Simulation summary

interstitial H in amorphous In-Ga-Zn oxide (In:Ga:Zn = 1:1:2), 162-atom sample no. 8 by HSE06 (relaxed in HSE06) + transition-state theory with r2SCAN prefactors (remark: a learned potential made the glass; the activation energy is too high, to judge by measurements) -> defect diffusivity at 100 °C in charge state +1, as log10(D in cm²/s) -16.2, defect diffusivity at 200 °C in charge state +1, as log10(D in cm²/s) -13.2, defect diffusivity at 300 °C in charge state +1, as log10(D in cm²/s) -11.3, defect diffusivity at 400 °C in charge state +1, as log10(D in cm²/s) -9.9
H at an interstitial site in amorphous In-Ga-Zn oxide (In:Ga:Zn = 2:1:3 at. ratio), realization no. 6 of the 162-atom cell by DD-PBE0 + transition-state theory with r2SCAN prefactors (remark: a learned potential made the glass; the activation energy is too high, to judge by measurements) -> defect diffusivity at 100 °C in charge state +1, as log10(D in cm²/s) -20.2, defect diffusivity at 200 °C in charge state +1, as log10(D in cm²/s) -16.2, defect diffusivity at 300 °C in charge state +1, as log10(D in cm²/s) -13.6, defect diffusivity at 400 °C in charge state +1, as log10(D in cm²/s) -11.7
an O vacancy in amorphous InGaZnO4 (cooled at 270 K/ps), 168-atom sample no. 6 by HSE06 + transition-state theory with r2SCAN prefactors (remark: a learned potential made the glass; not checked against measurements) -> defect diffusivity at 100 °C in charge state +2, as log10(D in cm²/s) -18.8, defect diffusivity at 200 °C in charge state +2, as log10(D in cm²/s) -15.1, defect diffusivity at 300 °C in charge state +2, as log10(D in cm²/s) -12.6, defect diffusivity at 400 °C in charge state +2, as log10(D in cm²/s) -10.9
V_O defect in amorphous Ga2O3, realization no. 5 of the 180-atom cell by DD-PBE0 + transition-state theory with r2SCAN prefactors (remark: a learned potential made the glass; not checked against measurements) -> log₁₀ D_eff (cm² s⁻¹) at 100 °C, accounting for trapping in charge state 0, with the Fermi level at the conduction-band minimum -49.2, log₁₀ D_eff (cm² s⁻¹) at 200 °C, accounting for trapping in charge state 0, with the Fermi level at the conduction-band minimum -38.8, log₁₀ D_eff (cm² s⁻¹) at 300 °C, accounting for trapping in charge state 0, with the Fermi level at the conduction-band minimum -32.1, log₁₀ D_eff (cm² s⁻¹) at 400 °C, accounting for trapping in charge state 0, with the Fermi level at the conduction-band minimum -27.4
H at an interstitial site in amorphous In-Ga-Zn oxide (In:Ga:Zn = 3:1:2 at. ratio), realization no. 2 of the 168-atom cell by HISS + transition-state theory with r2SCAN prefactors (remark: a learned potential made the glass; the activation energy is too high, to judge by measurements; the highest saddle's energy is only estimated) -> defect diffusivity at 100 °C in charge state +1, as log10(D in cm²/s) -20.7, defect diffusivity at 200 °C in charge state +1, as log10(D in cm²/s) -16.6, defect diffusivity at 300 °C in charge state +1, as log10(D in cm²/s) -13.9, defect diffusivity at 400 °C in charge state +1, as log10(D in cm²/s) -12.0
H interstitial in amorphous In-Ga-O (In:Ga = 3:1), mean of the samples by DD-PBE0 + transition-state theory with r2SCAN prefactors (remark: a learned potential made the glass; the activation energy is too high, to judge by measurements) -> defect diffusivity at 100 °C in charge state +1, as log10(D in cm²/s) -18.1, defect diffusivity at 200 °C in charge state +1, as log10(D in cm²/s) -14.6, defect diffusivity at 300 °C in charge state +1, as log10(D in cm²/s) -12.4, defect diffusivity at 400 °C in charge state +1, as log10(D in cm²/s) -10.8
H interstitial in amorphous In-Ga-O (In:Ga = 1:2), realization no. 8 of the 180-atom cell by HSE06 (relaxed in HSE06) + transition-state theory with r2SCAN prefactors (remark: a learned potential made the glass; the activation energy is too high, to judge by measurements) -> defect diffusivity at 100 °C in charge state +1, as log10(D in cm²/s) -23.6, defect diffusivity at 200 °C in charge state +1, as log10(D in cm²/s) -18.8, defect diffusivity at 300 °C in charge state +1, as log10(D in cm²/s) -15.7, defect diffusivity at 400 °C in charge state +1, as log10(D in cm²/s) -13.4
H interstitial in amorphous Ga-Zn-O (Ga:Zn = 1:2), realization no. 1 of the 156-atom cell by HISS + transition-state theory with r2SCAN prefactors (remark: a learned potential made the glass; the activation energy is too high, to judge by measurements) -> log₁₀ D_eff (cm² s⁻¹) at 100 °C, accounting for trapping in charge state -1, with the Fermi level at the conduction-band minimum -22.4, log₁₀ D_eff (cm² s⁻¹) at 200 °C, accounting for trapping in charge state -1, with the Fermi level at the conduction-band minimum -17.7, log₁₀ D_eff (cm² s⁻¹) at 300 °C, accounting for trapping in charge state -1, with the Fermi level at the conduction-band minimum -14.7, log₁₀ D_eff (cm² s⁻¹) at 400 °C, accounting for trapping in charge state -1, with the Fermi level at the conduction-band minimum -12.5
V_O defect in amorphous Ga-Zn oxide, Ga/Zn = 2/1, realization no. 5 of the 168-atom cell by HSE06 + transition-state theory with r2SCAN prefactors (remark: a learned potential made the glass; not checked against measurements; a lower path may be missing) -> log₁₀ D_eff (cm² s⁻¹) at 100 °C, accounting for trapping in charge state 0, with the Fermi level at the conduction-band minimum -28.0, log₁₀ D_eff (cm² s⁻¹) at 200 °C, accounting for trapping in charge state 0, with the Fermi level at the conduction-band minimum -22.5, log₁₀ D_eff (cm² s⁻¹) at 300 °C, accounting for trapping in charge state 0, with the Fermi level at the conduction-band minimum -18.8, log₁₀ D_eff (cm² s⁻¹) at 400 °C, accounting for trapping in charge state 0, with the Fermi level at the conduction-band minimum -16.3
an O vacancy in amorphous In-Ga-Zn oxide (In:Ga:Zn = 10:1:1), 177-atom sample no. 7 by DD-PBE0 + transition-state theory with r2SCAN prefactors (remark: a learned potential made the glass; not checked against measurements; the highest saddle's energy is only estimated; corrected for the glass's own relaxation) -> defect diffusivity at 100 °C in charge state +2, as log10(D in cm²/s) -17.6, defect diffusivity at 200 °C in charge state +2, as log10(D in cm²/s) -14.4, defect diffusivity at 300 °C in charge state +2, as log10(D in cm²/s) -12.4, defect diffusivity at 400 °C in charge state +2, as log10(D in cm²/s) -10.9
oxygen vacancy in amorphous indium–gallium–zinc oxide (In:Ga:Zn atomic ratio 3:1:1), realization no. 5 of the 168-atom cell by HISS + transition-state theory with r2SCAN prefactors (remark: a learned potential made the glass; not checked against measurements; corrected for the glass's own relaxation) -> defect diffusivity at 100 °C in charge state +2, as log10(D in cm²/s) -15.8, defect diffusivity at 200 °C in charge state +2, as log10(D in cm²/s) -12.7, defect diffusivity at 300 °C in charge state +2, as log10(D in cm²/s) -10.8, defect diffusivity at 400 °C in charge state +2, as log10(D in cm²/s) -9.4
oxygen vacancy in amorphous indium–gallium–zinc oxide (In:Ga:Zn atomic ratio 4:2:3), realization no. 6 of the 168-atom cell by DD-PBE0 + transition-state theory with r2SCAN prefactors (remark: a learned potential made the glass; not checked against measurements; corrected for the glass's own relaxation) -> log₁₀ D_eff (cm² s⁻¹) at 100 °C, accounting for trapping in charge state 0, with the Fermi level at the conduction-band minimum -21.3, log₁₀ D_eff (cm² s⁻¹) at 200 °C, accounting for trapping in charge state 0, with the Fermi level at the conduction-band minimum -16.8, log₁₀ D_eff (cm² s⁻¹) at 300 °C, accounting for trapping in charge state 0, with the Fermi level at the conduction-band minimum -13.9, log₁₀ D_eff (cm² s⁻¹) at 400 °C, accounting for trapping in charge state 0, with the Fermi level at the conduction-band minimum -11.9